## orthorhombic strontium hafnate (space group Pnma)
DFT (PBEsol) results
me*: 0.59 m_e

## Sc3In2Al3N8 (space group Cm), Cm order with 67% unlike pairs
revPBE results
remark: doubtful
me*: 1.24 m_e

## CsYHgSe3 (space group Cmcm), +2% biaxial strain in the (001) plane, other dimensions held
DFT (r2SCAN) results
me*: 0.27 m_e

## orthorhombic calcium zinc oxide (CaZnO2) (space group Cmmm)
DFT (LDA) results
me*: 0.34 m_e